First-principles data

PBEsol on HSE06 geometries predicts that As_O in monoclinic hafnium dioxide [P2₁/c] (charge +2, spin 1/2, on the O site with 3 Hf at a mean 2.08 Å, about C1 symmetry, nucleus: O with 4 Hf at 2.05 to 2.29 Å, 2.54 Å from the atom with the most spin) (remark: this charge is never the stable one) has a ¹⁷O isotropic hyperfine coupling constant of -13.5 MHz, an A_dip(¹⁷O) (A∥ = A_iso + 2A_dip) of -4.42 MHz, an e²qQ/h for ¹⁷O of -1.34 MHz and a Voronoi atomic spin population ρ of 0.032 electrons.